DFT results

Crystal & Symmetry & Functional & Electron band mass [mₑ] \\
\hline
Sc6ZnGeN8 & P-42m & r2SCAN+D3(BJ) & 0.46 \\